In4GaAs4Sb (Cm) by DFT-r2SCAN -> min. internuclear distance 2.474 Å
LaPdAuSn2 intermetallic (P4/nmm), (100) surface plane, thickness t = 9.2 Å by MGGAC -> electron work function 4.29 eV
CoPt3 intermetallic (I4/mmm), (100) surface plane, thickness t = 3.8 Å by PBEsol+DMFT -> maximum PM-phase persistent d-shell moment 1.922 μ_B, instantaneous d-shell moment (maximum over sites) 2.017 μ_B
In2Ga4P5Sb (Cm), Pb substituting for Ga (site 4 of 4), 1 in 12 by WC (remark: doubtful: it includes the strain energy of another functional's geometry) -> substitutional energy 1.82 eV